First-principles data

[rev-vdW-DF2] Ni-terminated δ-Ni2Si(100) (axes b < a < c) with adsorbed cyclo[C(CH2)CHCHCHCH] (remark: this method missed its lab check on binding energies): harmonic ΔG_ads at 200 °C, 10 Pa = -1.38 eV, harmonic ΔG_ads at 300 °C, 10 Pa = -1.10 eV, harmonic ΔG_ads at 400 °C, 10 Pa = -0.82 eV